Computed values

## aminated monoclinic HfO2(001) with 3.8 × 10¹⁴ cm⁻² bridging NH2 and 3.8 × 10¹⁴ cm⁻² bridging OH, reaction Mo(CO)6 → Mo(CO)5* + CO, A = 1.06 nm², P = 10 Pa
transition-state theory on r2SCAN+rVV10 results
remark: this method missed its lab check on sticking probabilities; the slab has a lower form
log10(r_net / s⁻¹) per site at 150 °C, competing reactions neglected: -8.7
log10(r_net / s⁻¹) per site at 250 °C, competing reactions neglected: -7.0
log10(r_net / s⁻¹) per site at 350 °C, competing reactions neglected: -5.9
log10(r_net / s⁻¹) per site at 450 °C, competing reactions neglected: -5.0

## Si0.5Ge0.5(100), with OH on each dimer's Si and H on its Ge, on alternate sides of the row, reaction O-H* + MoO2Cl2 → O-MoO2Cl* + HCl at a full inhibitor layer of (dimethylamino)trimethylsilane (bound by SiMe3(NMe2) + H* → SiC3H9* + C2H7N; 3.3 per nm²), less one molecule per cell,, 1.22 nm² cell, gas at 10 Pa
transition-state theory on HSE06-D3(BJ)//r2SCAN+rVV10 results
remark: not checked against measurements; one random arrangement of the alloy; with estimated vibrations
log10(r_net / s⁻¹) per site at 250 °C, competing reactions neglected: 1.5
log10(r_net / s⁻¹) per site at 400 °C, competing reactions neglected: 1.0
log10(r_net / s⁻¹) per site at 550 °C, competing reactions neglected: 0.7